First-principles data

Formula & Space group & System & Functional & Remark & Result \\
\hline
MgO (magnesium oxide) & Fm$\bar{3}$m & Li-Ga pair (Li$_{Mg}$–Ga$_{Mg}$), charge 0, atom: Li with 6 O at 2.12 to 2.19 Å, part of the defect & HSE06 ΔSCF on r2SCAN geometries & such values missed their lab check, which had only other elements & core-level Li 1s binding-energy shift (relative to Li on Mg's site at charge -1) 0.40 eV \\
CO-precovered Ru(10$\bar{1}$5) (8.9 CO per nm²) with adsorbed CH$_{3}$ & - & slab cell with a surface area of 1.35 nm² & optB88-vdW//rev-vdW-DF2 & the same calculation in rev-vdW-DF2 missed its lab check on clean surfaces; the layer rearranges into a higher form than its reference, and a lower one may exist; the search may have missed a lower arrangement of the layer & adsorption energy (negative if bound) -1.81 eV; change in adsorption energy from the clean surface (positive if weaker) 0.74 eV \\
short-circuited TiN(111)/Pca2_1-ZrO$_{2}$(001)/TiN(111) heterostructure with each electrode terminated by its Ti plane & - & 8 cation planes thick, rock-salt TiN strained to fit the film, abrupt single-domain model, polarization counted from cubic fluorite, with 1/2 O removed for each outermost cation at its top interface, polarized toward the top interface, planes counted from the interface that the polarization points away from & r2SCAN+rVV10 & not checked against measurements & mean cation Bader charge in cation plane 1 2.20 e; mean cation Bader charge in cation plane 2 2.67 e; mean cation Bader charge in cation plane 3 2.68 e; mean cation Bader charge in cation plane 4 2.68 e; mean cation Bader charge in cation plane 5 2.68 e; mean cation Bader charge in cation plane 6 2.66 e \\
TaSi$_{2}$ (tantalum disilicide) & P6$_{2}$22 & freestanding 0.22-nm-thick (0001)-oriented thin film, thickness of 1 atomic plane & RPBE on rescaled r2SCAN geometries & not checked against measurements; the relaxation wasn't fully converged & excess energy over the bulk crystal (0 K) 1.839 eV/atom; excess energy per nominal surface area (0 K) 2.19 J/m² \\
Be_i in a-SiN:H ([H] = 20 at.%) & - & q = +1, E$_{F}$ = E$_{g}$/2 above the VBM, average of the lowest-energy sites of all cells & PBEsol on r2SCAN geometries & not checked against measurements; the glass is a bond-switching model; an electronic state is unsure; the glass settled further in some cells; the guest binds to a flaw of the glass in some cells & solution energy (against bulk Be) 0.27 eV; solution energy (against a free Be atom) -3.71 eV \\
conversion of adsorbed AlH(CH$_{3}$)$_{2}$Cl and adsorbed NiCl into adsorbed Al(CH$_{3}$)$_{2}$Cl and adsorbed NiHCl on Al-terminated Ni$_{2}$Al$_{3}$(10$\bar{1}$1) & - & - & harmonic transition-state theory on r2SCAN+rVV10//rev-vdW-DF2 & the same calculation in rev-vdW-DF2 missed its lab check on barriers; no saddle was found on the path & log10 of the forward rate constant in s⁻¹ (200 °C, per site at unit coverages) 9.8; log10 of the forward rate constant in s⁻¹ (300 °C, per site at unit coverages) 10.4; log10 of the forward rate constant in s⁻¹ (400 °C, per site at unit coverages) 10.9; log10 of the backward rate constant in s⁻¹ (300 °C, per site at unit coverages) 10.5 \\
alpha-alumina & - & O-La pair (O$_{i}$–La$_{Al}$), charge +2, spin 1, about C1 symmetry, nucleus: O with 4 Al at 1.86 to 2.02 Å, 4.81 Å from the atom with the most spin & r2SCAN on HSE06 geometries & - & quadrupole coupling eQVzz/h of ¹⁷O 1.33 MHz; net spin on the atom (in its Voronoi cell) 0.116 electrons \\
Cd-doped GaSb (F-43m, 5.5×10²⁰ cm⁻³, 3.12% of Ga sites substituted) & - & periodically repeated neutral impurity, at the pure host's r2SCAN+rVV10 lattice constants, SOC not included & TASK on r2SCAN geometries & the same calculation in HSE06 missed its lab check & computed change in the band gap on doping (between the host-like band edges) -0.026 eV \\
prereaction complex for the ligand exchange MoI$_{4}$(g) + SiCl$_{4}$(g) → MoClI$_{3}$(g) + SiCl$_{3}$I(g) & - & triplet spin state & ωB97X-D3(BJ) & - & Si-I distance (bond that the reaction forms) 4.20 Å; Si-I Mayer bond order (bond that the reaction forms) 0.00 \\
MgZnO2 (Pmc21) with Si on 6.25% of the Mg sites (1.3×10²¹ cm⁻³) & - & ordered alloy, periodic array of neutral dopants, at the undoped r2SCAN lattice, no spin-orbit coupling & TASK on r2SCAN geometries & the same calculation in HSE06 missed its lab check & optical effective mass along a (undoped host with as many electrons in rigid bands) 0.585 m_e; optical effective mass along b (undoped host with as many electrons in rigid bands) 0.621 m_e; optical effective mass along c (undoped host with as many electrons in rigid bands) 0.593 m_e \\
Ni(CH$_{2}$CHCH$_{2}$)$_{2}$* scission to Ni(CH$_{2}$CHCH$_{2}$)(CH$_{2}$CCH$_{2}$)* + H* over Ni-terminated δ-phase Ni$_{2}$Si (100) (lattice axes b < a < c) carrying 6.7 preadsorbed CH$_{3}$ per nm² & - & slab cell with a surface area of 1.05 nm² & r2SCAN+rVV10//rev-vdW-DF2 & the same calculation in rev-vdW-DF2 missed its lab check on clean surfaces' barriers; the layer rearranges into a higher form than its reference, and a lower one may exist & activation barrier from the adsorbed reactant 1.07 eV; energy of the transition state relative to the gas-phase reactant 0.52 eV \\
tetragonal (P42/nmc) ZrO2 with Ca on 6.25% of the cation sites and compensating vacancies on 3.12% of the O sites & - & clamped to the polar phase's (001) plane at 0% biaxial strain, in its own lowest orientation, one quasi-random Zr30Ca2O62 cell & PBEsol & the same calculation in r2SCAN+rVV10 missed its lab check; the tetragonal cell is distorted, and is tetragonal only on average & mean static permittivity (at fixed strain) 33.5; static permittivity normal to the film (at fixed strain, with its fourfold axis along the film's normal) 30.8; lowest principal static permittivity (at fixed strain) 28.7; middle principal static permittivity (at fixed strain) 32.1; highest principal static permittivity (at fixed strain) 39.7 \\
a free-standing (101) film of 6 cation layers cut from anatase (I41/amd) TiO2 & - & 2×1 cell, bare, doped with 2 In for Ti and 1 O vacancy per 39 Å² cell, dopants in the outermost cation layer & r2SCAN on r2SCAN+rVV10 geometries & not checked against measurements & solution energy (taking up bixbyite In2O3 and giving off rutile TiO2) 1.183 eV per In; change on doping in the vacuum-level step (face near the dopants minus far face) -0.59 eV \\
a shorted capacitor of wurtzite Al0.67Sc0.33N (0001) between Ti-ended TiN(111) electrodes & - & 8 cation planes thick, ordered alloy with zigzag chains of the rarer cation, rock-salt TiN strained to fit the film, single domain, with 1/3 F added for each outermost cation at its top interface, polarized away from the top interface & r2SCAN+rVV10 & not checked against measurements & mean out-of-plane polar cation-anion offset in the bulk 0.50 Å \\
low-cristobalite SiO$_{2}$(101) (single-silanol coverage: 4.9 nm⁻²) & - & band of the bend of OH bonded to Hf (2 modes per cell) at the reacting site before the step Hf-O-H* + Ti(OMe)4 → Hf-O-Ti(OMe)3* + MeOH (earlier: HfCl4 binds at O-H and loses Cl as HCl, then H2O replaces the grafted group's Cl with OH, releasing HCl (three times)), 1.6 nm² per periodic cell & PBEsol & such values missed their lab check in r2SCAN+rVV10; less sure, as it couples to atoms that were held & harmonic wavenumber (intensity-weighted mean) 647 cm-1 \\
single Ni adatom on 3% biaxially tensile-strained Cu(100) & - & - & transition-state theory on PBEsol with r2SCAN+rVV10's prefactor & not checked against measurements & rate per path of hopping in the easiest direction (25 °C) 0.00047 s⁻¹; rate per path of hopping in the easiest direction (100 °C) 0.76 s⁻¹; rate per path of hopping in the easiest direction (250 °C) 3500 s⁻¹; rate per path of hopping in the easiest direction (400 °C) 370000 s⁻¹ \\
Mo$_{3}$Al intermetallic & Pm$\bar{3}$n & interstitial He atom, another low-lying configuration, helium surrounded by 3 molybdenum and 1 aluminum atoms, 1.68 Å from the nearest aluminum position in the pristine host & RPBE on rescaled r2SCAN geometries & not checked against measurements & relative energy (above r2SCAN's most stable site, which has He next to 3 Mo and 2 Al; without zero-point energy) 0.19 eV \\
Al(N(CH$_{3}$)$_{2}$)I* → Al(N(CH$_{3}$)$_{2}$)* + I* on the Al-terminated D0_23-ZrAl$_{3}$(110) surface & - & - & harmonic transition-state theory on rev-vdW-DF2 & this method missed its lab check on barriers & log10 of the forward rate constant in s⁻¹ (200 °C) 8.3; log10 of the forward rate constant in s⁻¹ (300 °C) 9.1; log10 of the forward rate constant in s⁻¹ (400 °C) 9.6; log10 of the backward rate constant in s⁻¹ (300 °C, per site at unit coverages) 11.9 \\
dissociation of adsorbed SiH$_{4}$ into adsorbed SiH$_{3}$ and H on the Cl-covered, Si-terminated Mo$_{3}$Si(110) surface (8.9 Cl nm⁻²) & - & slab cell with a surface area of 1.35 nm² & RPBE//rev-vdW-DF2 & the layer rearranges into a higher form than its reference, and a lower one may exist & activation barrier from the adsorbed reactant 2.08 eV; reverse activation barrier from the separately adsorbed products 0.65 eV; energy of the transition state relative to the gas-phase reactant 2.12 eV \\
non-crystalline In-Ga oxide of metal composition In:Ga = 1:2 & - & Ga atom (bonded to 4 O at 1.81 to 1.91 Å), melt-quench model no. 5, without defects & r2SCAN & such values missed their lab check; a learned potential made the glass & quadrupole coupling C_Q of ⁷¹Ga 23.4 MHz; field-gradient asymmetry η 0.89 \\
baddeleyite-type hafnium oxide & - & Y-F pair (Y$_{Hf}$–F$_{O}$), charge -1, spin 1/2, on the O site with 3 Hf at a mean 2.08 Å, about C1 symmetry, nucleus: Hf with 7 O at 2.05 to 2.24 Å, 3.37 Å from the atom with the most spin & DD-PBE0 on HSE06 geometries & hardly checked against measurements for such a metal; the orbital term is left out, and may be large; the isotropic part lacks core polarization & isotropic ¹⁷⁷Hf hyperfine coupling a 19.1 MHz; axial ¹⁷⁷Hf hyperfine coupling b (A∥ = a + 2b) -0.98 MHz \\
P21/c monoclinic phase of HfO$_{2}$ with Ce dopants occupying 12.5% of cation sites & - & epitaxially strained to the (001) plane of the polar phase at -2% biaxial strain, in its own lowest-energy orientation, single Hf$_{28}$Ce$_{4}$O$_{64}$ SQS & PBEsol & not checked against measurements; the monoclinic phase is strongly distorted & shortest edge of the pseudocubic cell 4.970 Å; middle edge of the pseudocubic cell 5.160 Å; longest edge of the pseudocubic cell 5.441 Å \\
clean Si(111)-(2×2) adatom reconstruction & - & reaction GeH3SiH3(g) → GeH2SiH3* + H* (dissociative adsorption; GeH2SiH3 goes to the Si adatom and H to the Si rest atom) at an adatom and the nearest rest atom (bare Si and bare Si), in-plane supercell area 1.54 nm² & transition-state theory on HSE06-D3(BJ)//r2SCAN+rVV10 & r2SCAN+rVV10 missed its lab check on barriers & log10 of the rate of crossing the barrier in s⁻¹ (from the gas at 1 Torr, per free site, 400 °C) 3.5; log10 of the rate of crossing the barrier in s⁻¹ (from the gas at 1 Torr, per free site, 600 °C) 3.3; log10 of the rate of crossing the barrier in s⁻¹ (from the gas at 1 Torr, per free site, 800 °C) 3.2; log10 of the rate of crossing the barrier in s⁻¹ (from the gas at 1 Torr, per free site, 1000 °C) 3.2; log10 of the rate constant of crossing the barrier in s⁻¹ (from the adsorbed state, 400 °C) 9.9; log10 of the rate constant of crossing the barrier in s⁻¹ (from the adsorbed state, 600 °C) 10.4 \\
amorphous indium gallium zinc oxide with an atomic ratio of In:Ga:Zn = 1:2:1 & - & O atom (bonded to 1 Ga and 3 Zn; 3.68 Å from the defect) at interstitial H (charge +1; as a hydroxyl; nearest metals Ga at 2.3 Å, In at 2.6 Å, Ga at 2.8 Å, Ga at 2.8 Å and Ga at 2.9 Å) & r2SCAN & such values missed their lab check; a learned potential made the glass & quadrupole coupling C_Q of ¹⁷O 1.51 MHz; field-gradient asymmetry η 0.09 \\
a single Pt adatom on monolayer 1T-PtSe2 & - & - & transition-state theory on PBEsol with r2SCAN+rVV10's prefactor & the same calculation in r2SCAN+rVV10 missed its lab check on barriers; only a scale, as the barrier is under 3 kT & rate per path of hopping in the easiest direction (400 °C) 8.4e+10 s⁻¹ \\
cubic Y2O3 & Ia-3 & Ca on Y's site next to N on O's site, charge -1, spin 1/2, on the Y site with 6 O at a mean 2.28 Å, about C1 symmetry, nucleus: O with 3 Y at 2.21 to 2.27 Å and 1 Ca at 2.38 Å, 3.05 Å from the atom with the most spin & HSE06 & - & isotropic ¹⁷O hyperfine coupling a -3.90 MHz; axial ¹⁷O hyperfine coupling b (A∥ = a + 2b) -2.76 MHz; quadrupole coupling eQVzz/h of ¹⁷O -1.14 MHz; field-gradient asymmetry η 0.58; net spin on the atom (in its Voronoi cell) 0.015 electrons; net s spin on the atom (in its PAW sphere) 0.001 electrons \\
low-density a-InGaZnO$_{4}$ (ρ = 4.75 g/cm³) & - & In atom (with a share of the trapped electrons; neighbours O at 2.14, 2.16 and 2.18 Å; nearest metal In at 2.96 Å; 3.56 Å from the defect) at interstitial H (charge -1; as a hydroxyl; nearest metals In at 2.5 Å, Zn at 2.7 Å, Zn at 2.7 Å, In at 3.6 Å and Ga at 3.6 Å) & LAK ΔSCF on r2SCAN geometries & not checked against measurements; a learned potential made the glass; metals trap two of the electrons, and in HSE06 such forms are almost never as stable as charge +1; without the cell's charged background, about 0.2 eV higher per unit of positive charge & core-level In 3d binding-energy shift (relative to its element's mean in the defect-free film) -0.35 eV \\
the reaction AlCl3* → AlCl2* + Cl* on Al/Ni-terminated NiAl(110) precovered with 2.4 dmap per nm² & - & 1.64 nm² cell, dmap: 1-dimethylamino-2-propoxide & rev-vdW-DF2 & the layer has a lower arrangement that the search missed; the saddle has no imaginary mode on a rigid slab; the layer rearranges into a higher form than its reference, and a lower one may exist & Al-Cl distance in the transition state (breaking bond) 2.98 Å; net Bader charge on the adsorbate in the transition state -0.18 e; zero-point correction to the forward barrier -0.01 eV \\
HCl-dosed β-Si$_{3}$N$_{4}$(0001) with 6.0 nm⁻² OH and 6.0 nm⁻² NH, at HCl coverage 1.3 nm⁻² & - & 1.50 nm² slab cell & r2SCAN+rVV10 & a rebuilt layer, which a real surface needn't reach; the starting surface has a lower form & mean Bader charge before the modification (surface Si bonded to 1 Cl of the added atoms) 3.25 e; mean Bader charge after the modification (surface Si bonded to 1 Cl of the added atoms) 3.24 e; mean length of the intact back bonds to N before the modification (surface Si bonded to 1 Cl of the added atoms) 1.716 Å; mean length of the intact back bonds to N after the modification (surface Si bonded to 1 Cl of the added atoms) 1.707 Å \\
Pt(MeCp)Me3 on bare Pd(111) & - & not dissociated, surface concentration 0.95E14 cm-2 & r2SCAN+rVV10 & this method missed its lab check & adsorption energy (negative if bound) -1.60 eV \\
Al–Sb bond cleavage in Al(OH)$_{2}$(H$_{2}$O)-SbH$_{2}$ (a cluster model of AlSb) by H$_{3}$PO$_{4}$ in aqueous solution & - & 3 additional explicit water molecules, 1 M etchant, alternative to the lowest pathway found, incoming group binds to the metal first & r2SCAN-D4/SMD//B3LYP-D4 & this method missed its lab check; the metal has fewer neighbors than in many solids, so may react far more easily than its film; the metal may hold too few waters; ωB97M-V's barriers on metals are below measured ones & Gibbs energy barrier at 25 °C (largest rise from the reactants or any minimum reached first) 45.9 kJ/mol \\
dissociation of adsorbed Nb(CH$_{3}$)$_{3}$Cl$_{2}$ into adsorbed Nb(CH$_{3}$)$_{3}$Cl and Cl on the H-covered, Si-terminated NbSi$_{2}$(10$\bar{1}$2) surface (9.8 H nm⁻²) & - & slab cell with a surface area of 1.53 nm² & r2SCAN+rVV10//rev-vdW-DF2 & the same calculation in rev-vdW-DF2 missed its lab check on clean surfaces' barriers; the saddle has no imaginary mode on a rigid slab; the surface itself rearranges; the layer rearranges into a higher form than its reference, and a lower one may exist & energy of the transition state relative to the gas-phase reactant -0.29 eV; energy of the transition state less that on the clean surface, both relative to the gas 1.12 eV \\